{"formula": "Li₇O₆Sb", "sg": "R3, #146", "xc": "r²SCAN", "remark": "signs depend on the cell's orientation", "piezoelectric stress coefficient (e11) [C/m²]": 0.35, "piezoelectric stress coefficient (e14) [C/m²]": -0.09, "piezoelectric stress coefficient (e15) [C/m²]": -0.23, "piezoelectric stress coefficient (e22) [C/m²]": -0.24, "piezoelectric stress coefficient (e31) [C/m²]": -0.26, "piezoelectric stress coefficient (e33) [C/m²]": -0.20}
{"formula": "α-magnesium pyrovanadate", "case": "at a temperature of 300 K", "xc": "r²SCAN", "lattice thermal conductivity within one 100 nm grain (a) [W/(m K)]": 4.4, "lattice thermal conductivity within one 100 nm grain (b) [W/(m K)]": 4.7, "lattice thermal conductivity within one 100 nm grain (c) [W/(m K)]": 4.0}
{"formula": "Cd₃MgTe₄", "sg": "Amm2, #38", "case": "at a temperature of 300 K", "xc": "r2SCAN+rVV10", "median free path (heat carriers) [nm]": 120, "median speed (heat carriers) [km/s]": 1.6, "median lifetime (heat carriers) [ps]": 76}
{"formula": "B₂S₂Se", "sg": "I4₁md, #109", "xc": "r²SCAN", "electronic permittivity": 6.17, "ionic permittivity": 0.95, "refractive index": 2.48, "birefringence": 0.092, "reflectance below the gap": 0.181, "electronic polarisability [Å³ per formula unit]": 12.0}